DFT results

* gas-phase reaction Se(OEt)2 → Se(OH)(OEt) + C2H4: PBE0-D3(BJ) absolute value of the TS imaginary frequency 1477 1/cm, breaking C-H bond length in the transition state 1.329 Å, breaking O-C bond length in the transition state 2.043 Å, interatomic distance between oxygen and hydrogen in the transition state, for the bond that forms 1.310 Å
* gas-phase reaction SiH3(NEt2) + NH3 → SiH3(NH2) + HNEt2: PBE0-D3(BJ) absolute value of the TS imaginary frequency 1341 1/cm, breaking N-H bond length in the transition state 1.328 Å, breaking Si-N bond length in the transition state 1.919 Å, interatomic distance between nitrogen and hydrogen in the transition state, for the bond that forms 1.256 Å, interatomic distance between silicon and nitrogen in the transition state, for the bond that forms 2.019 Å
* gas-phase reaction CH3NCHC(CH2)OH → CH3NCHCCH + H2O: PBE0-D3(BJ) transition-state imaginary frequency, given as a positive number 1078 1/cm, C-H bond length in the transition state (breaking bond) 1.653 Å, C-O bond length in the transition state (breaking bond) 1.544 Å, O-H separation at the saddle point for the nascent bond 1.096 Å
* gas-phase reaction SnMe(NMe2)3 + HF → SnF(NMe2)3 + CH4: PBE0-D3(BJ) absolute value of the TS imaginary frequency 1028 1/cm, breaking F-H bond length in the transition state 1.169 Å, breaking Sn-C bond length in the transition state 2.379 Å, interatomic distance between carbon and hydrogen in the transition state, for the bond that forms 1.377 Å, interatomic distance between tin and fluorine in the transition state, for the bond that forms 2.291 Å